- quartz (SiO2) (P3_221), (Al_Si–S_O) defect complex, defect charge 0, electron spin 1/2, point symmetry ~C1: DD-PBE0 on HSE06 geometries combined contribution of all aluminum atoms to the net spin magnetisation -0.01 electrons, combined contribution of all oxygen atoms to the net spin magnetisation 0.13 electrons, combined contribution of all sulfur atoms to the net spin magnetisation 0.87 electrons, combined contribution of all silicon atoms to the net spin magnetisation 0.01 electrons
- zinc-blende InP, (O_P–Si_In) defect complex, charge +2, Cs symmetry, local vibrational mode: the 4th highest of 7 found about its light atoms: DFT-r2SCAN (remark: the defect has a further local mode, which wasn't calculated; may lie within the host's longitudinal optical band) Δω_harm (¹⁶O → ¹⁸O at the defect O) -1.7 cm^-1, ²⁸Si→³⁰Si isotope shift of the harmonic frequency for the defect's Si atom -2.1 cm^-1
- theta-Al2O3 (C2/m), Mg on Al's site next to interstitial H, charge +1, spin 1/2, on the Al site with 6 O at a mean 1.93 Å, about C1 symmetry, nucleus: O with 2 Al at 1.73 Å and 1 Mg at 1.94 Å, 2.82 Å from the atom with the most spin: DFT-HSE06 (remark: HSE06, which gave the structure, may spread the hole too far) Fermi contact hyperfine coupling a_iso of ¹⁷O -4.78 MHz, ¹⁷O anisotropic HFCC A_aniso (A∥ = A_iso + 2A_aniso) -5.27 MHz, oxygen-17 quadrupole coupling constant (QCC) 3.23 MHz, ηQ 0.20, spin-up minus spin-down electron count in the atom's Voronoi cell 0.028 electrons, s contribution to the site's PAW-sphere spin magnetisation 0.001 electrons
- HfSiO4 (I41/amd), P on Si's site next to Ti on Hf's site, charge -2, spin 1/2, about C1 symmetry, nucleus: Ti with 7 O at 2.05 to 2.55 Å, part of the defect and with the most spin: PBEsol on HSE06 geometries (remark: transition-metal guests' couplings missed their lab check; much of the isotropic part may be the PAW potential's error; the orbital term is left out, and may be large) ⁴⁷Ti Fermi contact term a_iso 39.2 MHz
- non-crystalline In-Ga oxide of metal composition In:Ga = 1:5, O atom (neighbours Ga at 1.79 Å (which has 3 O), Ga at 1.84 Å (5 O), Ga at 2.22 Å (5 O); 4.27 Å from the defect) at an O vacancy holding one H (charge 0; as H on metal; the missing O was bonded to 4 Ga; nearest metals Ga at 1.9 Å, Ga at 2.1 Å, Ga at 2.5 Å, Ga at 2.5 Å and Ga at 2.6 Å): DFT-r2SCAN (remark: not checked against measurements; a learned potential made the glass; it may ionize in a larger cell; this form is never the stable one in HSE06) oxygen-17 isotropic hyperfine coupling (HFC) -77.7 MHz, smallest-magnitude ¹⁷O A-tensor principal component -68.0 MHz, intermediate-magnitude ¹⁷O A-tensor principal component -68.3 MHz, principal ¹⁷O HFCC (largest in magnitude) -96.6 MHz
- CO-precovered (7.8 nm⁻²), Si-terminated NiSi2(111) with adsorbed SiH2CH3, slab cell with a surface area of 1.15 nm²: rev-vdW-DF2 (remark: the surface itself rearranges; the layer rearranges into a lower form than its reference; an adsorbed state may be short-lived; the layer has a lower arrangement that the search missed; the layer is metastable) q_Bader(ads) 0.24 e, ΔΦ (after minus before adsorption) -0.25 eV, ω_max of the adsorbate (harmonic) 3056 cm^-1
- non-crystalline In-Ga oxide of metal composition In:Ga = 1:2, In atom (with a share of the trapped electrons; neighbours O at 2.16, 2.20, 2.22 and 2.22 Å; nearest metal In at 2.87 Å; 2.96 Å from the defect) at an O vacancy holding one H (charge -1; as H on metal; the missing O was bonded to 1 In and 2 Ga; nearest metals Ga at 1.8 Å, In at 2.1 Å, Ga at 2.4 Å, In at 3.0 Å and Ga at 3.6 Å): LAK on r2SCAN geometries (remark: such values missed their lab check, which had only other elements; a learned potential made the glass; it may ionize in a larger cell; metals trap two of the electrons, and in HSE06 such forms are almost never as stable as charge +1) ¹¹⁵In quadrupolar coupling constant C_Q 216 MHz, asymmetry parameter η of the electric field gradient tensor 0.48
- amorphous 1:3:6 indium-gallium-zinc oxide, O atom (bonded to 1 In and 2 Ga at 1.83 to 2.31 Å), non-defective cell, melt-quench realization 8: HSE06 on r2SCAN geometries (remark: such values missed their lab check; a learned potential made the glass) C_Q(¹⁷O) 5.58 MHz
- tin-doped 2H-WS2 (P63/mmc) at a doping level of 7.7×10²⁰ atoms/cm³ (4.17% W-site substitution), layered crystal in bulk form, neutral dopant superlattice, r2SCAN+rVV10 cell parameters of the undoped host, SOC excluded: LAK on r2SCAN+rVV10 geometries (remark: not checked against measurements; its carriers are neither clearly free nor bound) shift of the lowest split CBM level upon doping -0.184 eV, spectral weight of the lowest level of the split conduction band edge 11 %, dopant-induced shift of the second-lowest CBM sublevel -0.126 eV, spectral weight of the second-lowest level of the split conduction band edge 15 %, dopant-induced energy shift of the third-lowest level arising from conduction-band-edge splitting 0.003 eV, spectral weight of level 3 (third-lowest in energy) of the split conduction band edge 34 %
- Si-O bond breaking by H3PO4 + H3O⁺ (aqueous, SiO_xN_y cluster model Si(NH2)2(OH)-OSiH3), extra explicit H2O: 3, etchant: 1 mol/L, preassociated, mechanism: associative: ωB97M-V/SMD//B3LYP-D4 (remark: this method missed its lab check) electronic energy change from the isolated reactants to intermediate 3 (adduct) -112.0 kJ mol⁻¹, electronic energy ΔE of transition state 4 (H transfer) with respect to the free reactants -110.0 kJ mol⁻¹, ΔEel for separated reactants → Int4 (adduct) -172.3 kJ mol⁻¹, electronic energy of the fifth transition state relative to the separated reactants (Si-O forms) -147.3 kJ/mol, electronic energy of the 5th intermediate (adduct) minus the sum of the electronic energies of the isolated reactants -175.5 kJ mol⁻¹, electronic energy of the sixth transition state relative to the separated reactants (H transfer) -161.5 kJ/mol
- Ga2O3 in the amorphous state, Ga atom (neighbours O at 1.80, 1.82, 1.82 and 1.88 Å; nearest metal Ga at 2.89 Å; 2.51 Å from the defect) at interstitial H (charge +1; as a hydroxyl; nearest metals Ga at 2.5 Å, Ga at 2.5 Å, Ga at 2.8 Å, Ga at 2.9 Å and Ga at 3.2 Å): LAK ΔSCF on r2SCAN geometries (remark: not checked against measurements; a learned potential made the glass; includes a lasting rearrangement of the glass; without the cell's charged background, about 0.2 eV higher per unit of positive charge) Ga 2p XPS binding energy shift vs. the mean over Ga atoms in the defect-free film 0.46 eV
- single P adatom on the adsorbate-free Ti-terminated TiN(111) face: transition-state theory on RPBE with rev-vdW-DF2's prefactor (remark: the same calculation in r2SCAN+rVV10 missed its lab check on barriers; the program warned about an electronic state; the slab's magnetism may be an artefact) surface-diffusion hop rate per path, lowest-barrier direction, 25 °C 2e+09 s⁻¹, surface-diffusion hop rate per path, lowest-barrier direction, 100 °C 1e+10 s⁻¹, surface-diffusion hop rate per path, lowest-barrier direction, 250 °C 6.7e+10 s⁻¹, surface-diffusion hop rate per path, lowest-barrier direction, 400 °C 1.9e+11 s⁻¹
- GaAs (110) surface, bare before adsorption, with 3.0 × 10¹⁴ H atoms/cm² adsorbed, 1.35 nm² slab cell: RPBE//r2SCAN+rVV10 (remark: r2SCAN+rVV10 missed its lab check on level shifts) ΔV_vac relative to the unmodified surface, referenced to the bulk-like potential in the slab interior -0.05 eV
- 2H-WSe2 (P63/mmc) doped on the W site to Re/(Re + W) = 12.5% (2.0×10²¹ cm⁻³), bulk layered material, dopants in the neutral charge state, periodically repeated, pristine-host r2SCAN+rVV10 cell, C2v (mm2) point symmetry at the dopant site, without SOC: r2SCAN on r2SCAN+rVV10 geometries (remark: not checked against measurements; another form is close in energy, and other methods may prefer it; its carriers are neither clearly free nor bound) theoretical mean in-gap impurity-band position ⟨EIB⟩ − E_VBM 0.99 eV, theoretical minimum energy E_min of the impurity-derived gap states (vs. VBM) 0.56 eV, theoretical E_max(in-gap impurity band) − Ev 1.44 eV, in-gap impurity band (IB) occupancy 50 %, projection of the in-gap impurity band onto the Re atom 35 %, fraction of the in-gap impurity band localized on the nearest neighbors of Re 17 %
- the gas-phase dissociative electron attachment e⁻ + C5Me5H → C9H13⁻ (SMILES CC1=C(C)C(C)=C(C)[CH]1) + CH3, parent molecule: pentamethylcyclopentadiene: CCSD(T)//ωB97X-D3(BJ) (remark: not checked against measurements) 0 K thermochemical threshold energy 1.58 eV
- F-terminated m-HfO2(-111) (18.3 F nm⁻²), ligand transfer F* + TiCl4 → Cl* + TiFCl3, which hands Cl to a top Hf atom (originally bonded to 5 F and 3 O; already with 2 Cl in place of as many F; already 2.8 Å from its original site), 1.31 nm² slab cell: rev-vdW-DF2//r2SCAN+rVV10 (remark: not checked against measurements; the starting surface has a lower form; the surface is metastable, as it has a lower form) reaction energy ΔE = E(separated products) − E(separated reactants) 0.27 eV, energy of the adsorbed products relative to the separated reactants, before desorption 0.69 eV, reaction energy from the separated reactants to the separated products, in the surface's lowest form found -0.04 eV